Calculated properties

crystal  space group  method  result
Ge2Au2Te5  P-3m1  rev-vdW-DF2  enthalpy of formation -0.1 eV atom⁻¹
MnNiO2  #123  DFT (r2SCAN)  net magnetization 1.7 Bohr magnetons per atom